Simulation summary

[the study of a defect (r²SCAN, against HSE06's band edges)] CuZn₂AlS₄ (I-42m, #121), copper-site nickel: defect formation energy at mid-gap under the most favorable growth conditions = 0.45 eV
[the study of a defect (r²SCAN+rVV10, against HSE06's band edges)] HgSn₁₅S₁₆ (Cmc2₁, #36), hydrogen interstitial: defect formation energy at mid-gap under the most favorable growth conditions = 0.70 eV
[the study of a defect (r²SCAN, against HSE06's band edges)] NaIrS2 (P-3m1), interstitial H: defect formation energy at mid-gap under the most favorable growth conditions = 2.05 eV, formation energy of H_i⁺ at the VBM relative to H₂ gas = 0.94 eV
[the study of a defect (r²SCAN, against HSE06's band edges)] rock-salt ZnO, oxygen-site nitrogen: defect formation energy at mid-gap under the most favorable growth conditions = 2.64 eV
[the study of a defect (r²SCAN+rVV10, against HSE06's band edges)] Cu₂MgSiTe₄ (I-4, #82), hydrogen interstitial: defect formation energy at mid-gap under the most favorable growth conditions = 1.53 eV
[the study of a defect (r²SCAN, against HSE06's band edges)] K₃Er₂(PO₄)₃ (C2/c, #15), hydrogen interstitial: defect formation energy at mid-gap under the most favorable growth conditions = 1.53 eV
[the study of a defect (r²SCAN+rVV10, against HSE06's band edges)] MgBe₂Te₂Se (P3m1, #156), hydrogen interstitial: defect formation energy at mid-gap under the most favorable growth conditions = 1.25 eV
[the study of a defect (r²SCAN+rVV10, against HSE06's band edges, with one trapped carrier's self-interaction removed)] SrSnSe2 (Fd-3m), Sb on Se's site: defect formation energy at mid-gap under the most favorable growth conditions = 0.97 eV
[the study of a defect (r²SCAN, against HSE06's band edges)] BeGeN₂ (Pna2₁, #33), nitrogen-site carbon: defect formation energy at mid-gap under the most favorable growth conditions = 2.31 eV
[the study of a defect (r²SCAN, against HSE06's band edges, with one trapped carrier's self-interaction removed)] Ba4Ti4Ge5O22 (C2/m), V on Ge's site: defect formation energy at mid-gap under the most favorable growth conditions = -0.69 eV
[the study of a defect (r²SCAN, against HSE06's band edges, with one trapped carrier's self-interaction removed)] HfTiO4 (P2/c), interstitial H: defect formation energy at mid-gap under the most favorable growth conditions = 0.11 eV
[the study of a defect (r²SCAN, against HSE06's band edges)] scheelite-type HfSiO₄ (I4₁/a, #88), silver interstitial: defect formation energy at mid-gap under the most favorable growth conditions = 7.52 eV, E_f(Ag_i) at EF = E_VBM + Eg/2 with μ_Ag at its elemental value = 7.52 eV
[the study of a defect (r²SCAN+rVV10, against HSE06's band edges, with one trapped carrier's self-interaction removed)] Cs₂K₂PdTe₂Cl₂ (Pbam, #55), hydrogen interstitial: defect formation energy at mid-gap under the most favorable growth conditions = 1.79 eV
[the study of a defect (r²SCAN+rVV10, against HSE06's band edges, with one trapped carrier's self-interaction removed)] LiNdS₂ (R-3m, #166), sulfur-site phosphorus: defect formation energy at mid-gap under the most favorable growth conditions = 1.57 eV
[the study of a defect (r²SCAN+rVV10, against HSE06's band edges)] Sc₃TiRh₄SbTe₃ (P-43m, #215), hydrogen interstitial: defect formation energy at mid-gap under the most favorable growth conditions = 1.85 eV
[the study of a defect (r²SCAN, against HSE06's band edges)] GeSi2C3 (Cmc21), interstitial H: defect formation energy at mid-gap under the most favorable growth conditions = 3.10 eV
[the study of a defect (r²SCAN, against HSE06's band edges)] Ag₃TaTe₃Se (Pmn2₁, #31), hydrogen interstitial: defect formation energy at mid-gap under the most favorable growth conditions = 1.34 eV
[the study of a defect (r²SCAN+rVV10, against HSE06's band edges, with one trapped carrier's self-interaction removed)] PaOI3 (C2/m), Zr on Pa's site: defect formation energy at mid-gap under the most favorable growth conditions = 0.76 eV
[the study of a defect (r²SCAN, against HSE06's band edges)] coesite (SiO₂), copper interstitial: defect formation energy at mid-gap under the most favorable growth conditions = 3.04 eV, E_f(Cu_i) at EF = E_VBM + Eg/2 with μ_Cu at its elemental value = 3.04 eV
[the study of a defect (r²SCAN+rVV10, against HSE06's band edges, with one trapped carrier's self-interaction removed)] Ag₃In₂(PO₄)₃ (C2/c, #15), phosphorus-site silicon: defect formation energy at mid-gap under the most favorable growth conditions = 1.07 eV
[the study of a defect (r²SCAN, against HSE06's band edges)] HfTa₂ON₄ (Cmcm, #63), hafnium-site aluminum: defect formation energy at mid-gap under the most favorable growth conditions = 2.35 eV
[the study of a defect (r²SCAN, against HSE06's band edges)] tetragonal CsN3 (I4/mcm), C on N's site: defect formation energy at mid-gap under the most favorable growth conditions = 1.50 eV
[the study of a defect (r²SCAN+rVV10, against HSE06's band edges)] AgWS₂I (P2/c, #13), silver self-interstitial: defect formation energy at mid-gap under the most favorable growth conditions = 0.83 eV, midgap interstitial formation energy E_form relative to the elemental phase = 0.83 eV
[the study of a defect (r²SCAN, against HSE06's band edges)] BaZnSiO₄ (P6₃, #173), zinc-site cobalt: defect formation energy at mid-gap under the most favorable growth conditions = 0.29 eV
[the study of a defect (r²SCAN, against HSE06's band edges, with one trapped carrier's self-interaction removed)] h-BN-type MgO, silver interstitial: defect formation energy at mid-gap under the most favorable growth conditions = 5.15 eV, E_f(Ag_i) at EF = E_VBM + Eg/2 with μ_Ag at its elemental value = 5.15 eV
[the study of a defect (r²SCAN+rVV10, against HSE06's band edges)] AsTeS₂ (P1, #1), arsenic-site germanium: defect formation energy at mid-gap under the most favorable growth conditions = 0.87 eV
[the study of a defect (r²SCAN, against HSE06's band edges)] La₂Pt₂O₅ (P4₂/m, #84), oxygen-site nitrogen: defect formation energy at mid-gap under the most favorable growth conditions = 2.61 eV
[the study of a defect (r²SCAN, against HSE06's band edges)] Mg3HgS4 (P-43m), Li on Mg's site: defect formation energy at mid-gap under the most favorable growth conditions = 0.47 eV
[the study of a defect (r²SCAN+rVV10, against HSE06's band edges)] CuCd₂AlTe₄ (I-4, #82), hydrogen interstitial: defect formation energy at mid-gap under the most favorable growth conditions = 1.85 eV
[the study of a defect (r²SCAN, against HSE06's band edges)] ZnSiN₂ (P-4m2, #115), chlorine interstitial: defect formation energy at mid-gap under the most favorable growth conditions = 8.96 eV, E_f(Cl_i) at EF = E_VBM + Eg/2 with μ_Cl at its elemental value = 6.89 eV
[the study of a defect (r²SCAN+rVV10, against HSE06's band edges)] KYS₂ (R-3m, #166), sulfur-site phosphorus: defect formation energy at mid-gap under the most favorable growth conditions = 1.33 eV
[the study of a defect (r²SCAN, against HSE06's band edges)] Ca₂As₂O₅ (Pnma, #62), oxygen-site nitrogen: defect formation energy at mid-gap under the most favorable growth conditions = 1.53 eV